DFT results

reaction Ru(PhEt)(chd)* + O* → Ru(PhEt)* + cyclo[CH(O)CH2CH2CHCHCH]* on Ru(10-15), PhEt: ethylbenzene, chd: 1,3-cyclohexadiene
functional: harmonic transition-state theory on rev-vdW-DF2
remark: this method missed its lab check on barriers; the barrier may be far too high, as the path may not begin at the reactant's lowest pose; the path may not begin at the reactant's pose; DFT didn't follow the whole path
log10(k$_{rev}$/s⁻¹) at 300 °C, per site at unit coverages: -10.6

I atom transfer from adsorbed SiF$_{3}$I to the Si-terminated TaSi$_{2}$(10$\bar{1}$2) surface, leaving SiF$_{3}$*
functional: harmonic transition-state theory on optB88-vdW//rev-vdW-DF2
remark: the same calculation in rev-vdW-DF2 missed its lab check on barriers; the surface itself rearranges
log10(k$_{rev}$/s⁻¹) at 300 °C, per site at unit coverages: -0.8

the reaction HCOOH* + F* → HCOO* + HF* on Ir(211)
functional: harmonic transition-state theory on r2SCAN+rVV10//rev-vdW-DF2
remark: the same calculation in rev-vdW-DF2 missed its lab check on barriers; a lower minimum than the products' lies just after the saddle; the saddle is mainly another motion than the bond's breaking
log10(k$_{rev}$/s⁻¹) at 300 °C, per site at unit coverages: 8.7

the reaction MoF5* + B* → MoF4* + BF* on Mo(110) precovered with 23.2 B per nm², 1.12 nm² cell
functional: harmonic transition-state theory on RPBE//rev-vdW-DF2
remark: an adsorbed state may be short-lived; a ligand has nearly left the adsorbed molecule; the barrier may be too high, as the path starts above the reactants' lowest state; only an estimate, as no saddle converged
log10(k$_{rev}$/s⁻¹) at 300 °C, per site at unit coverages: -12.6